Task: estimate the PBEsol ΔSCF on r2SCAN+rVV10 geometries result for a surface O atom (bonded to Si, and to N of the adsorbate; 0.4 Å below the adsorbate-free surface's top heavy atom) beside reacted NH (turned into NH2 (with H from the slab, on O)) on amorphous SiO2 with 4.1 OH per nm² (coverage 0.69 per nm²) (remark: its lab check passed, but had no case like this; one small patch, and a learned potential made the glass; the surface is metastable, as it has a lower form; other products may be lower).
Answer: O 1s XPS peak position on a binding-energy scale zeroed at the adsorbate-free surface's vacuum level and calibrated with one measured line 539.04 eV and O 1s binding energy shift relative to the substrate peak 0.88 eV